Simulation summary

When R-3m PtCoO2(01-12) on Pmn21 Cu2HgSiSe4(010) is calculated with r2SCAN+rVV10, the shortest distance across is 2.05 Å and the interface dipole is 0.396 eV.
When orthorhombic TlI (010) covered by hexagonal V2AlC (0001) is calculated with r2SCAN+rVV10, the shortest distance across is 2.61 Å and the interface dipole is 0.870 eV.
When rhombohedral InGaZnO4 (11-20) covered by cubic MgAu (100) is calculated with r2SCAN+rVV10, the shortest distance across is 1.97 Å and the interface dipole is -0.479 eV.
When monoclinic As2Se3 (010) covered by fcc Ag (110) is calculated with r2SCAN+rVV10, the shortest distance across is 2.61 Å and the interface dipole is -0.320 eV.
When cubic MgAl2O4 (100) covered by tetragonal Y2BiO2 (001) is calculated with r2SCAN+rVV10, the shortest distance across is 2.13 Å.
We ran r2SCAN+rVV10 on cubic RbCaF3 (110) covered by fcc Cu (110) and found that its shortest distance across is 1.97 Å and its interface dipole is 0.736 eV.
We ran r2SCAN+rVV10 on cubic LaAlO3 (110) covered by hexagonal Re (10-11) and found that its shortest distance across is 2.01 Å and its interface dipole is 1.69 eV.
We ran r2SCAN+rVV10 on tetragonal Si3Ge (210) [diamond structure (310)] covered by fcc Au (111), lattice match 2 and found that its shortest distance across is 2.38 Å and its interface dipole is 0.446 eV.
We ran r2SCAN+rVV10 on α-BaCu2S2 (101) covered by fcc Al (110) and found that its shortest distance across is 2.35 Å and its interface dipole is 0.231 eV.
We ran r2SCAN+rVV10 on Cmcm CaAg(111) on R-3m Al4C3(0001) and found that its shortest distance across is 2.51 Å and its interface dipole is 0.194 eV.
When proustite Ag3AsS3 (11-20) covered by fcc Ag (110) is calculated with r2SCAN+rVV10, the shortest distance across is 2.45 Å and the interface dipole is -0.784 eV.
When orthorhombic YAlO3 (100) covered by TiSi2 (021) (Cmcm), lattice match 2 is calculated with r2SCAN+rVV10, the shortest distance across is 1.73 Å and the interface dipole is 1.28 eV.
We ran r2SCAN+rVV10 on trigonal PtS2 (0001) covered by cubic TiN (100) and found that its shortest distance across is 2.58 Å and its interface dipole is -2.34 eV.
We ran r2SCAN+rVV10 on spinel Mg2GeO4 (110) covered by fcc Ag (110), lattice match 2 and found that its shortest distance across is 2.20 Å and its interface dipole is -1.65 eV.
We ran r2SCAN+rVV10 on Pm-3m HfRu(100) on F-43m ScPtSb(100), fit 3 and found that its shortest distance across is 2.73 Å and its interface dipole is 0.472 eV.
We ran r2SCAN+rVV10 on Fm-3m LaN(100) on F-43m SiC(100) and found that its shortest distance across is 1.70 Å.
When tetragonal CdZnTe2 (001) [zincblende (100)] covered by fcc Pd (100) is calculated with r2SCAN+rVV10, the shortest distance across is 2.48 Å and the interface dipole is 0.791 eV.
We ran r2SCAN+rVV10 on P-AuBr (001) covered by orthorhombic AuSn4 (010) and found that its shortest distance across is 3.32 Å and its interface dipole is -0.0384 eV.
We ran r2SCAN+rVV10 on tetragonal InGaP2 (100) [zincblende (110)] covered by cubic AuZn (110), lattice match 2 and found that its shortest distance across is 2.33 Å and its interface dipole is 0.0963 eV.
We ran r2SCAN+rVV10 on tetragonal HfO2 (101) covered by bcc Ta (110), lattice match 2 and found that its shortest distance across is 2.10 Å and its interface dipole is 1.04 eV.
When monoclinic YTaO4 (010) covered by cubic TiN (100) is calculated with r2SCAN+rVV10, the shortest distance across is 2.19 Å and the interface dipole is -0.575 eV.
When monoclinic AlNbO4 (20-1) covered by trigonal Ni2In3 (0001) is calculated with r2SCAN+rVV10, the shortest distance across is 2.17 Å and the interface dipole is 0.462 eV.
We ran r2SCAN+rVV10 on Fm-3m TiN(100) on Fm-3m LaN(100) and found that its shortest distance across is 1.89 Å and its interface dipole is 0.610 eV.
When orthorhombic BaI2 (001) covered by cubic CoSi (111) is calculated with r2SCAN+rVV10, the shortest distance across is 2.53 Å and the interface dipole is 1.52 eV.
When orthorhombic La4O4Se3 (110) covered by orthorhombic Ti3B4 (001) is calculated with r2SCAN+rVV10, the shortest distance across is 1.84 Å and the interface dipole is -0.116 eV.
We ran r2SCAN+rVV10 on monoclinic Ba2ZnO3 (010) covered by fcc Au (111) and found that its shortest distance across is 3.04 Å and its interface dipole is 2.54 eV.
When SiO2 (101) (P41212) covered by trigonal SnS2 (0001) is calculated with r2SCAN+rVV10, the shortest distance across is 2.01 Å and the interface dipole is -1.99 eV.
We ran r2SCAN+rVV10 on orthorhombic BaCl2 (100) covered by δ-Ni2Si (001) and found that its shortest distance across is 2.22 Å and its interface dipole is 0.349 eV.
We ran r2SCAN+rVV10 on cubic CdTe (110) covered by monoclinic HfTe3 (001) and found that its shortest distance across is 3.68 Å and its interface dipole is -0.000696 eV.
We ran r2SCAN+rVV10 on Pm-3n Cr3Si(100) on I4/mmm Ca2ZnN2(001) and found that its shortest distance across is 1.77 Å and its interface dipole is 2.45 eV.
When sulvanite-type Cu3VSe4 (100) covered by tetragonal BaSrTi2O6 (110) [perovskite (100)] is calculated with r2SCAN+rVV10, the shortest distance across is 1.82 Å.
We ran r2SCAN+rVV10 on rhombohedral La4Ti3O12 (0001) covered by hexagonal Hf (0001) and found that its shortest distance across is 2.22 Å and its interface dipole is 2.61 eV.